Simulation summary

r²SCAN run on Hf5TiC4 [C2/m] finished: calculated band gap = 0.00 eV